Computed values

Compound	Case	Theory	Remark	Result
P at the Σ5 (210)[001] symmetric tilt grain boundary in fcc Ir	substitutional solute on the Ir site, 3.03 atoms nm⁻²	PBEsol + Landauer transport	the same calculation in r2SCAN missed its lab check on pure metals' clean boundaries; may not be converged	specific resistance added to the clean boundary's 0.245 fΩ m²; specific resistance 0.693 fΩ m²; mean electron reflection probability 58.8 %; Landauer conductance per area 0.8487 ×10¹⁵ S/m²
C at the Σ5 (210)[001] symmetric tilt grain boundary in fcc Cu	interstitial occupancy, solute areal density of 7.0×10¹⁴ cm⁻²	PBEsol + Landauer transport	the same calculation in r2SCAN missed its lab check on pure metals' clean boundaries	specific resistance added to the clean boundary's 0.489 fΩ m²; specific resistance 0.629 fΩ m²; mean electron reflection probability 42.2 %; Landauer conductance per area 0.6703 ×10¹⁵ S/m²
C at the Σ = 9 (114)[1-10] symmetric tilt grain boundary in bcc Mo	interstitial occupancy, solute areal density of 4.75×10¹⁴ cm⁻²	PBEsol + Landauer transport	the same calculation in r2SCAN missed its lab check on pure metals' clean boundaries	specific resistance added to the clean boundary's 0.24 fΩ m²; specific resistance 1.08 fΩ m²; mean electron reflection probability 57.8 %; Landauer conductance per area 0.5346 ×10¹⁵ S/m²
S at the asymmetric 61.9° grain boundary (1 -5 5)/(-7 -1 1) (Σ17) in fluorite CoSi2	minimum-energy arrangement found, solute density 3.96 atoms nm⁻²	PBEsol + Landauer transport	the same calculation in r2SCAN missed its lab check on pure metals' clean boundaries; the solute changed the boundary's structure; may not be converged	specific resistance added to the clean boundary's -0.27 fΩ m²; specific resistance 2.59 fΩ m²; mean electron reflection probability (incident from the (1 -5 5) grain) 67.7 %; mean electron reflection probability (incident from the (-7 -1 1) grain) 67.4 %; Landauer conductance per area 0.2608 ×10¹⁵ S/m²
Ru-for-Al substitution at the Σ7 [-111] (321) symmetrical tilt GB of RuAl (CsCl prototype)	solute concentration per unit boundary area: 3.0 nm⁻²	LAK + Landauer transport	the same calculation in r2SCAN missed its lab check on pure metals' clean boundaries; may not be converged	specific resistance added to the clean boundary's 0.25 fΩ m²; specific resistance 1.43 fΩ m²; mean electron reflection probability 66.1 %; Landauer conductance per area 0.4621 ×10¹⁵ S/m²
N interstitial at the (111) twin boundary of MnP-type NiSi	solute concentration per unit boundary area: 0.88 nm⁻²	r2SCAN + Landauer transport	this method missed its lab check on pure metals' clean boundaries; may not be converged	specific resistance added to the clean boundary's -0.070 fΩ m²; specific resistance 1.49 fΩ m²; mean electron reflection probability 47.6 %; Landauer conductance per area 0.3205 ×10¹⁵ S/m²
substitutional Si on Ti sites at the (101) twin boundary in C54 TiSi2	2.49 solute atoms per nm², axes named a < b < c	LAK + Landauer transport	the same calculation in r2SCAN missed its lab check on pure metals' clean boundaries; may not be converged	specific resistance added to the clean boundary's 0.359 fΩ m²; specific resistance 1.32 fΩ m²; mean electron reflection probability 46.1 %; Landauer conductance per area 0.3486 ×10¹⁵ S/m²
S substituting for Sc at the Σ11 (113)[1-10] symmetric tilt grain boundary in L12 Al3Sc	solute concentration per unit boundary area: 1.81 nm⁻²	LAK + Landauer transport	the same calculation in r2SCAN missed its lab check on pure metals' clean boundaries; may not be converged	specific resistance added to the clean boundary's 0.21 fΩ m²; specific resistance 1.98 fΩ m²; mean electron reflection probability 53.1 %; Landauer conductance per area 0.2680 ×10¹⁵ S/m²
O (interstitial) at a grain boundary in NiAl (CsCl prototype, symmetric tilt, Σ5 (210)[001])	solute concentration per unit boundary area: 2.73 nm⁻²	LAK + Landauer transport	the same calculation in r2SCAN missed its lab check on pure metals' clean boundaries; may not be converged	specific resistance added to the clean boundary's 0.153 fΩ m²; specific resistance 1.00 fΩ m²; mean electron reflection probability 50.4 %; Landauer conductance per area 0.5024 ×10¹⁵ S/m²
nitrogen at a Σ3 (112)[1-10] symmetrical tilt grain boundary in face-centered cubic rhodium	interstitial occupancy, solute areal density of 2.83×10¹⁴ cm⁻²	LAK + Landauer transport	the same calculation in r2SCAN missed its lab check on pure metals' clean boundaries; the solute changed the boundary's structure; the functionals differ widely on the added resistance; may not be converged	specific resistance added to the clean boundary's 0.047 fΩ m²; specific resistance 0.394 fΩ m²; mean electron reflection probability 47.9 %; Landauer conductance per area 1.215 ×10¹⁵ S/m²
interstitial B at the (211) twin boundary in θ-CuAl2	solute concentration per unit boundary area: 2.71 nm⁻²	PBEsol + Landauer transport	the same calculation in r2SCAN missed its lab check on pure metals' clean boundaries; may include another fault beside the boundary; the solute changed the boundary's structure; may not be converged	specific resistance added to the clean boundary's 0.186 fΩ m²; specific resistance 1.05 fΩ m²; mean electron reflection probability 51.0 %; Landauer conductance per area 0.4843 ×10¹⁵ S/m²
interstitial O at the asymmetric 70° grain boundary (10 -6 -4 1)/(8 -6 -2 -9) in hcp Ru	site ranked 56 of 137 from the most stable by a learned potential, 0.99 solute atoms per nm²	PBEsol + Landauer transport	the same calculation in r2SCAN missed its lab check on pure metals' clean boundaries	specific resistance added to the clean boundary's 0.13 fΩ m²; specific resistance 0.893 fΩ m²; mean electron reflection probability (incident from the (10 -6 -4 1) grain) 55.7 %; mean electron reflection probability (incident from the (8 -6 -2 -9) grain) 61.1 %; Landauer conductance per area 0.6539 ×10¹⁵ S/m²